First-principles data

## Na2O [P63/mmc]
revPBE+D3 results
remark: doubtful: it relaxed to a cell whose proportions differ from the given one's by over 8%
enthalpy of formation: -1.26 eV/atom
lab value: Na2O (Fm-3m): formation enthalpy = -415.9 kJ/mol, or -1.437 eV/atom (298 K)

## Si3CO8 [C2, #5]
DFT-PBEsol results
enthalpy of formation: -2.37 eV/atom

## SnMoS4 [P2/m, #10]
r2SCAN+rVV10 results
enthalpy of formation: -0.57 eV/atom

## Rb2LiVS4 [Fddd, #70]
DFT-r2SCAN results
enthalpy of formation: -1.40 eV/atom